Computed values

With PBE0-D3(BJ)/SMD//B3LYP-D4 with no outer waters and a literature proton hydration energy, we obtain for the aqueous equilibrium [Bi(C2H8NO)(OH)(H2O)5]³⁺ ⇌ [Bi(C2H7NO)(OH)(H2O)3]²⁺ + 2 H2O + H⁺ (ligand, in any protonation state: ethanolamine) (remark: the same calculation in ωB97M-V/SMD missed its lab check; the method's mean absolute error on like measurements is 4.1 log units) an acid dissociation exponent at 25 °C of -2.1. With LC-ωPBE-D3(BJ)/SMD//B3LYP-D4, we obtain for breaking of the SiH(OH)-SiH2 Si-Si bond of the cyclic cluster SiH(OH)(SiH2)5 by OH⁻ in water (amorphous silicon modelled as a ring cluster) (3 additional explicit water molecules, 1 M etchant, associative mechanism) (remark: this method missed its lab check) a G(product complex) − G(separated reactants) at 25 °C of -83.7 kJ mol⁻¹.